DFT results

Cs2 F6 Ga1 Rb1 in No. 225, neutral antisite Rb on the Cs sublattice, 40-atom cell, chemical potentials of the pure elements
functional: r2SCAN
formation enthalpy: 0.21 eV

Pd1 Pt2 Si4 in No. 166, neutral Si self-interstitial, 28-atom cell, chemical potentials of the pure elements
functional: MACE-MPA-0 (machine-learned potential)
remark: doubtful
formation enthalpy: 1.01 eV

Ge5 Si1 in No. 4, neutral Ge vacancy (site 2 of 5), supercell size: 24 atoms, chemical potential limit: Si-rich
functional: HSE06
remark: doubtful: it includes the strain energy of another functional's geometry
formation enthalpy: 3.31 eV

Al3 Ca3 Ge2 Zn1 in No. 189, neutral Ca vacancy, 27-atom cell, chemical potentials of the pure elements
functional: MACE-MPA-0 (machine-learned potential)
formation enthalpy: 2.21 eV